Computed values

compound  space group  system  theory  remark  E_surf [J/m2]
trigonal GaVC2 (11-20) surface  P3m1  8.4 Å thick layer  DFT (PBE)  doubtful: it includes the strain energy of another functional's geometry  1.31
Al2AsBi  P3m1  (11-20) surface, 8.6 Å film  AM05  doubtful: it includes the strain energy of another functional's geometry  0.39
tetragonal Ca3CdO4 (110) surface  P4/mmm  9.5 Å thick layer  DFT (PBE)  doubtful: it includes the strain energy of another functional's geometry  0.69
rhombohedral AgGaNBr (11-20) surface  R3m  10.0 Å thick layer  PET-OMat-S (machine-learned potential)  -  0.10
orthorhombic GeSc2SeTe3 (100) surface  Imm2  8.7 Å thick layer  SevenNet-l3i5 (machine-learned potential)  -  0.19
orthorhombic ordered Ta0.5Nb0.5P (010) surface  Imm2  10.0 Å thick layer  PET-MAD-S 1.6 (machine-learned potential)  -  2.78
L21 MgNi2Sn (110) surface  -  6.6 Å thick layer  DFT (PBE)  -  1.05
tetragonal RhCuAl4 (100) surface  I422  9.0 Å thick layer  revPBE  doubtful: it includes the strain energy of another functional's geometry  1.51